Simulation summary

Crystal  Case  Theory  Remark  Transition-state energy (relative to the separated reactants) [eV]
fluorinated bixbyite In2O3(111), with 3.4 F per nm²  ligand transfer F* + Ga(NMe2)3 → NMe2* + GaF(NMe2)2, which hands NMe2 to a top In atom (originally bonded to 3 O and 3 F), 1.78 nm² cell  RPBE//r2SCAN+rVV10  r2SCAN+rVV10 missed its lab check on barriers; a higher saddle may lie on the way  1.86